DFT results

crystal; case; method; remark; result
a-SiO₂ with 4.1 OH/nm²; "reaction O-SiMe2(NMe2)* + H2O → O-SiMe2(OH)* + HNMe2 (co-reactant's ligand exchange; following O-H* + SiMe2(NMe2)2 → O-SiMe2(NMe2)* + HNMe2; the grafted Si is bonded to one O of the surface), 1.45 nm² cell"; rev-vdW-DF2//r2SCAN+rVV10; "r2SCAN+rVV10 missed its lab check on barriers; a higher saddle may lie on the way; one patch of a glass that a learned potential made; the saddle covers only a later part of the step"; "activation energy from the adsorbed state 0.74 eV; E_TS relative to separated reactants 0.21 eV; reverse activation barrier measured from the adsorbed final state 0.89 eV; overall reaction barrier, maximum energy rise from any state to a subsequent state, including product desorption 0.74 eV"
Si(100)-(2×1), with one Br on each dimer atom; etch step (*Si)2(*SiBr)SiBr + HBr(g) → (*Si)2SiBr2 + *SiHBr (HBr breaking the Si-Si dimer bond), 1.18 nm² cell; ωB97M-V//r2SCAN+rVV10; r2SCAN+rVV10 missed its lab check on barriers; "activation energy from the adsorbed state 2.18 eV; transition state energy with respect to the separated reactants 1.98 eV; reverse activation energy 1.57 eV; overall activation barrier (maximum energy increase from any state to a subsequent one) 2.18 eV"